hydroxylated monoclinic HfO2(-111), with 2.3 terminal OH and 2.3 bridging OH per nm², surface Hf atom (bonded to 6 O, and to Co of the adsorbate; 1.6 Å below the adsorbate-free surface's top heavy atom) beside intact adsorbed CoCp(CO)2, coverage 0.76 per nm²
functional: r2SCAN+rVV10
remark: a bond of the surface opens
shortest bond length Hf-O: 2.06 Å
longest bond length Hf-O: 2.30 Å
bond length Hf-Co (to the adsorbate): 3.10 Å